{"formula": "Al/P co-substituted HfO2 (monoclinic, P21/c) with cation fractions of 6.25% and 6.25%, respectively", "case": "cell and ions relaxed to zero stress, single Hf28Al2P2O64 SQS cell", "xc": "r²SCAN+rVV10", "average Bader charge of Al [e]": 2.59, "average Bader charge of Hf [e]": 2.72, "average Bader charge of P [e]": 3.87, "average Bader charge of O [e]": -1.39}
{"formula": "wurtzite AlN with Li on 8.33% of the cation sites and V on 8.33% of the cation sites", "case": "stress-free, one quasi-random Al40Li4V4N48 cell", "xc": "r²SCAN+rVV10", "remark": "only r2SCAN+rVV10 found the lowest electronic state", "average Bader charge of Al [e]": 2.50, "average Bader charge of Li [e]": 0.87, "average Bader charge of V [e]": 1.99, "average Bader charge of N [e]": -2.32}
{"formula": "AlN:Zn,O (layered hexagonal, planarity enforced, Zn = 8.33% of cations, O = 8.33% of anions)", "case": "cell and ions relaxed to zero stress, single Al44Zn4N44O4 SQS cell", "xc": "r²SCAN+rVV10", "average Bader charge of Al [e]": 2.53, "average Bader charge of Zn [e]": 1.19, "average Bader charge of N [e]": -2.48, "average Bader charge of O [e]": -1.72}
{"formula": "wurtzite AlN with Ca on 8.33% of the cation sites and Hf on 8.33% of the cation sites", "case": "(0001) film at -1% biaxial strain, one quasi-random Al40Ca4Hf4N48 cell", "xc": "r²SCAN+rVV10", "average Bader charge of Al [e]": 2.49, "average Bader charge of Ca [e]": 1.43, "average Bader charge of Hf [e]": 2.33, "average Bader charge of N [e]": -2.39}
{"formula": "wurtzite AlN with Ca on 8.33% of the cation sites and Si on 8.33% of the cation sites", "case": "(0001) film at +1% biaxial strain, one quasi-random Al40Ca4Si4N48 cell", "xc": "r²SCAN+rVV10", "average Bader charge of Al [e]": 2.49, "average Bader charge of Ca [e]": 1.43, "average Bader charge of Si [e]": 3.12, "average Bader charge of N [e]": -2.46}
{"formula": "Al-doped, O-deficient tetragonal HfO2 (P42/nmc) with Al on 6.25% of cation sites and compensating vacancies on 1.56% of O sites", "case": "epitaxially strained to the (001) plane of the polar phase at -3% biaxial strain, in its own lowest-energy orientation, single Hf30Al2O63 SQS", "xc": "r²SCAN+rVV10", "remark": "the tetragonal cell is distorted, and is tetragonal only on average", "average Bader charge of Al [e]": 2.58, "average Bader charge of Hf [e]": 2.72, "average Bader charge of O [e]": -1.38}
{"formula": "zinc-blende-structured Al0.83Sc0.17N with 2.08 compensating cation vacancies per 100 cation sites and 2.08 compensating N vacancies per 100 N sites", "case": "cell and ions relaxed to zero stress, single Al39Sc8N47 SQS cell", "xc": "r²SCAN+rVV10", "average Bader charge of Al [e]": 2.48, "average Bader charge of Sc [e]": 1.87, "average Bader charge of N [e]": -2.38}
{"formula": "Al,Y-codoped polar orthorhombic (Pca2_1) Hf0.5Zr0.5O2 with Al on 3.12% and Y on 3.12% of the cation sites and compensating vacancies on 1.56% of the O sites", "case": "cell and ions relaxed to zero stress, single Hf15Zr15AlYO63 SQS cell", "xc": "r²SCAN+rVV10", "average Bader charge of Al [e]": 2.58, "average Bader charge of Hf [e]": 2.73, "average Bader charge of Zr [e]": 2.69, "average Bader charge of Y [e]": 2.25, "average Bader charge of O [e]": -1.37}
{"formula": "cubic zinc-blende Al0.83Sc0.17N with 16.7% of the cations substituted by Lu", "case": "cell and ions relaxed to zero stress, single Al32Sc8Lu8N48 SQS cell", "xc": "r²SCAN+rVV10", "average Bader charge of Al [e]": 2.48, "average Bader charge of Sc [e]": 1.86, "average Bader charge of Lu [e]": 1.90, "average Bader charge of N [e]": -2.28}
{"formula": "wurtzite AlN with Cr on 25% of the cation sites", "case": "stress-free, one quasi-random Al36Cr12N48 cell", "xc": "r²SCAN+rVV10", "average Bader charge of Al [e]": 2.50, "average Bader charge of Cr [e]": 1.55, "average Bader charge of N [e]": -2.26}
{"formula": "Al-doped, O-deficient tetragonal HfO2 (P42/nmc) with Al on 12.5% of cation sites and compensating vacancies on 3.12% of O sites", "case": "epitaxially strained to the (001) plane of the polar phase at +2% biaxial strain, in its own lowest-energy orientation, single Hf28Al4O62 SQS", "xc": "r²SCAN+rVV10", "remark": "the tetragonal cell is distorted, and is tetragonal only on average", "average Bader charge of Al [e]": 2.58, "average Bader charge of Hf [e]": 2.73, "average Bader charge of O [e]": -1.40}
{"formula": "Mg/O co-substituted zinc-blende AlN with cation-site Mg and anion-site O fractions of 8.33% and 8.33% respectively", "case": "cell and ions relaxed to zero stress, single Al44Mg4N44O4 SQS cell", "xc": "r²SCAN+rVV10", "average Bader charge of Al [e]": 2.49, "average Bader charge of Mg [e]": 1.70, "average Bader charge of N [e]": -2.49, "average Bader charge of O [e]": -1.78}
{"formula": "Sc-substituted wurtzite AlN (16.7% cation-site substitution)", "case": "(0001) layer biaxially strained by +2%, one Al40Sc8N48 quasirandom cell, no configurational averaging", "xc": "r²SCAN+rVV10", "average Bader charge of Al [e]": 2.49, "average Bader charge of Sc [e]": 1.90, "average Bader charge of N [e]": -2.40}
{"formula": "wurtzite AlN alloyed with Ga and La at 4.17% and 4.17% of the cation sites, respectively", "case": "cell and ions relaxed to zero stress, single Al44Ga2La2N48 SQS cell", "xc": "r²SCAN+rVV10", "average Bader charge of Al [e]": 2.50, "average Bader charge of Ga [e]": 1.64, "average Bader charge of La [e]": 1.81, "average Bader charge of N [e]": -2.43}
{"formula": "halite-structured AlN with a cation-site Zn occupancy of 18.8% and compensating nitrogen vacancies making up 6.25% of the N sublattice", "case": "cell and ions relaxed to zero stress, single Al39Zn9N45 SQS cell", "xc": "r²SCAN+rVV10", "average Bader charge of Al [e]": 2.53, "average Bader charge of Zn [e]": 1.14, "average Bader charge of N [e]": -2.42}
{"formula": "O-substituted wurtzite Al0.75Sc0.25N (anion-site fraction 6.25%) with compensating cation vacancies (cation-site fraction 2.08%)", "case": "(0001) layer biaxially strained by -3%, one Al35Sc12N45O3 quasirandom cell, no configurational averaging", "xc": "r²SCAN+rVV10", "average Bader charge of Al [e]": 2.50, "average Bader charge of Sc [e]": 1.88, "average Bader charge of N [e]": -2.34, "average Bader charge of O [e]": -1.59}
{"formula": "In-substituted wurtzite AlN (16.7% cation-site substitution)", "case": "cell and ions relaxed to zero stress, single Al40In8N48 SQS cell", "xc": "r²SCAN+rVV10", "average Bader charge of Al [e]": 2.50, "average Bader charge of In [e]": 1.55, "average Bader charge of N [e]": -2.34}
{"formula": "Al0.67Sc0.33N:Lu (4.17 cat%), layered hexagonal structure with the layers fixed flat", "case": "cell and ions relaxed to zero stress, single Al30Sc16Lu2N48 SQS cell", "xc": "r²SCAN+rVV10", "average Bader charge of Al [e]": 2.51, "average Bader charge of Sc [e]": 1.88, "average Bader charge of Lu [e]": 1.92, "average Bader charge of N [e]": -2.27}
{"formula": "AlN:Ca,O (layered hexagonal, planarity enforced, Ca = 8.33% of cations, O = 8.33% of anions)", "case": "cell and ions relaxed to zero stress, single Al44Ca4N44O4 SQS cell", "xc": "r²SCAN+rVV10", "average Bader charge of Al [e]": 2.52, "average Bader charge of Ca [e]": 1.42, "average Bader charge of N [e]": -2.49, "average Bader charge of O [e]": -1.73}
{"formula": "Al-doped, O-deficient tetragonal Hf0.5Zr0.5O2 (P42/nmc) with Al on 6.25% of cation sites and compensating vacancies on 1.56% of O sites", "case": "epitaxially strained to the (111) plane of the polar phase at 0% biaxial strain, in its own lowest-energy orientation, single Hf15Zr15Al2O63 SQS", "xc": "r²SCAN+rVV10", "remark": "the tetragonal cell is distorted, and is tetragonal only on average", "average Bader charge of Al [e]": 2.58, "average Bader charge of Hf [e]": 2.73, "average Bader charge of Zr [e]": 2.70, "average Bader charge of O [e]": -1.37}
{"formula": "AlN:Y (16.7 cat%), layered hexagonal structure with the layers fixed flat", "case": "epitaxial constraint: wurtzite-phase (0001), biaxial strain +2%, single quasirandom configuration, Al40Y8N48", "xc": "r²SCAN+rVV10", "average Bader charge of Al [e]": 2.51, "average Bader charge of Y [e]": 1.95, "average Bader charge of N [e]": -2.42}
{"formula": "halite-type AlN with chromium replacing 41.7% of the host cations", "case": "cell and ions relaxed to zero stress, single Al28Cr20N48 SQS cell", "xc": "r²SCAN+rVV10", "remark": "an electronic state is unsure", "average Bader charge of Al [e]": 2.54, "average Bader charge of Cr [e]": 1.63, "average Bader charge of N [e]": -2.16}
{"formula": "wurtzite AlN alloyed with Li and V at 4.17% and 4.17% of the cation sites, respectively", "case": "cell and ions relaxed to zero stress, single Al44Li2V2N48 SQS cell", "xc": "r²SCAN+rVV10", "average Bader charge of Al [e]": 2.50, "average Bader charge of Li [e]": 0.87, "average Bader charge of V [e]": 2.02, "average Bader charge of N [e]": -2.41}
{"formula": "P42/nmc HfO2 containing 6.25 cation% Al, compensating O vacancies on 1.56% and further uncompensated O vacancies on 3.12% of the O sites", "case": "cell and ions relaxed to zero stress, single Hf30Al2O61 SQS cell", "xc": "r²SCAN+rVV10", "remark": "the tetragonal cell is distorted, and is tetragonal only on average", "average Bader charge of Al [e]": 2.58, "average Bader charge of Hf [e]": 2.65, "average Bader charge of O [e]": -1.39}